Computed values

DFT-r2SCAN run on CoW (Pm-3m), fixed CoFe cell finished: magnetic moment = 1.06 μB per atom
rev-vdW-DF2 run on Cu3Au-type PtNi3 finished: magnetic moment = 0.59 μB per atom; vs experiment: saturation moment per atom 0.38 μB (Cu3Au type (L1_2), ordered, annealed, ordered; extrapolated to 0 K)
DFT-PBEsol run on NbRhCo2Ni2 (Imm2) finished: magnetic moment = 0.53 μB per atom
DFT-HSE06 run on MnAl3 (Pm-3m), at 12 gigapascals finished: magnetic moment = 0.88 μB per atom